Mg13InTe7Se7 (No. 146), temperature: 300, carriers: electrons, doping: 19
functional: r2SCAN
n-type power factor anisotropy at 300 K (AMSET, best-axis peak over worst-axis value at the same doping): 2.2
peak n-type ZT at 300 K with an assumed lattice thermal conductivity: 0.07
conduction-band deformation potential: 1.4 eV
electronic contribution to the dielectric constant as entered in AMSET: 5.1
ε_static as supplied to AMSET: 8.1